{"compound": "rhombohedral InCu3O2", "space_group": "R-3m", "system": "at a pressure of 2.5 GPa", "method": "PET-OMAD-S (machine-learned potential)", "remark": "without LO-TO splitting", "highest optical phonon frequency at Γ [cm^-1]": 595}
{"compound": "tetragonal Pb2TeS", "space_group": "P4/mmm", "method": "GGA-PBE", "unit-cell edge length a [Å]": 4.472, "lattice parameter c [Å]": 6.329, "density [g cm⁻³]": 7.532, "mean nearest-neighbour (NN) spacing [Å]": 3.162}
{"compound": "monoclinic WMoO6", "space_group": "P21/m", "method": "rev-vdW-DF2", "CBM effective mass [m_e]": 0.51}
{"compound": "monoclinic VW3MoC4N", "space_group": "Cm", "system": "ε_[100] = +1.5%, uniaxial", "method": "r²SCAN", "average DOS within approximately ±0.2 eV of the Fermi level [states/eV per atom]": 0.145, "strain energy [meV atom⁻¹]": 5.420, "stress along the uniaxial loading direction (positive for tension) [GPa]": 11.53}
{"compound": "trigonal Pt2Ni3Ge2Si3", "space_group": "P3m1", "system": "at a pressure of 6 GPa", "method": "r²SCAN", "unit-cell edge length a [Å]": 3.619, "lattice parameter c [Å]": 12.82, "density [g cm⁻³]": 9.086, "mean nearest-neighbour (NN) spacing [Å]": 2.366, "smallest first-neighbour distance of silicon [Å]": 2.317, "longest center-to-vertex distance in the Si coordination polyhedron [Å]": 2.597}
{"compound": "NiSi2", "space_group": "Fm-3m", "system": "+3.6% uniaxial strain along [001]", "method": "PET-OMat-S (machine-learned potential)", "strain energy [meV atom⁻¹]": 4.049, "stress along the uniaxial loading direction (positive for tension) [GPa]": 2.713}
{"compound": "orthorhombic Cu5AuSn2", "space_group": "Amm2", "system": "under biaxial strain of -0.5% in the (010) plane", "method": "LDA", "average DOS within approximately ±0.2 eV of the Fermi level [states/eV per atom]": 0.248}
{"compound": "tetragonal IrRh", "space_group": "P4/mmm", "system": "-2.25% biaxial strain in (001), no Poisson relaxation", "method": "PET-OMAD-S (machine-learned potential)", "strain energy [meV atom⁻¹]": 35.27, "average in-plane stress (σxx + σyy)/2 (tensile > 0) [GPa]": -19.18}
{"compound": "tetragonal Sr2ZrSnO6", "space_group": "P4/mcc", "method": "MACE-MPA-0 (machine-learned potential)", "ω_max(Γ) of the simulation cell [cm^-1]": 748.7, "energy difference ΔE with respect to the I4/m ordered configuration [meV atom⁻¹]": 17.83}
{"compound": "rhombohedral Bi2InSbTe6", "space_group": "R3m", "system": "+2.4% biaxial strain in (0001), no Poisson relaxation", "method": "PBE+D3(BJ)", "mean nearest-neighbour (NN) spacing [Å]": 3.072, "smallest first-neighbour distance of tellurium [Å]": 2.944, "longest center-to-vertex distance in the Te coordination polyhedron [Å]": 3.272}
{"compound": "orthorhombic CuHgSBr", "space_group": "Pmma", "system": "under biaxial strain of +3% in the (100) plane", "method": "GGA-PBE", "CBM effective mass [m_e]": 0.31}
{"compound": "MgScLuGe2", "space_group": "Cmmm", "method": "GGA-PBEsol", "volume per atom [Å³/atom]": 20}
{"compound": "monoclinic HfZrAs2P2", "space_group": "Pm", "system": "ε_[100] = +2.4%, uniaxial", "method": "GGA-PBE", "average DOS within approximately ±0.4 eV of the Fermi level [states/eV per atom]": 0.163, "strain energy [meV atom⁻¹]": 5.353, "stress along the uniaxial loading direction (positive for tension) [GPa]": 4.028}
{"compound": "rhombohedral AuFe", "space_group": "R-3m", "method": "GGA-PBEsol", "density [g cm⁻³]": 14.20, "mean nearest-neighbour (NN) spacing [Å]": 2.733, "unit-cell edge length a [Å]": 2.777, "lattice parameter c [Å]": 13.28, "average distance from the Au site to its 12 nearest neighbors [Å]": 2.755}
{"compound": "CuAu-ordered GaAlAs2", "method": "RPBE", "volume per atom [Å³/atom]": 24}
{"compound": "tetragonal Tc2FeAs", "space_group": "I-4", "method": "GGA-PBE", "maximum spin magnetic moment on a single atom [μ_B]": 2.050}